DFT results

PBE gives Ge1 Pt2 (space group #194) (at 10 GPa) a density of states within about 0.2 eV of the Fermi level of 0.696 states/eV per atom.